Calculated properties

Q: What does r2SCAN+rVV10 give for the (11-20) surface plane of AlAsGaSb [R3m]?
A: The surface energy is 0.70 J/m².

Task: estimate the r2SCAN+rVV10 result for the (100) surface plane of NaSbSe2 [Fd-3m].
Answer: surface energy 0.28 J/m²

Task: estimate the r2SCAN result for the (001) surface plane of Ga4O15Si3SnZn [P2_1/m].
Answer: surface energy 0.52 J/m²

Q: What does r2SCAN+rVV10 give for the (010) surface of YCdScTe4 [Imma]?
A: The surface energy is 0.65 J/m².

Q: What does HSE06 give for GeSn5 [P4_2/n]?
A: The calculated band gap is 0.13 eV.

Q: What does r2SCAN give for NaO6PaSrZr [R3]?
A: The bulk modulus is 80 GPa.

Q: What does PBEsol give for Cs2MgS3 [P-1]?
A: The volume is 31.8 Å³ per atom.

Q: What does r2SCAN give for O41Ra24Si8 [I4/m] (non-spin-polarized)?
A: The density is 7.96 g/cm³ and the cohesive energy is 5.57 eV/atom.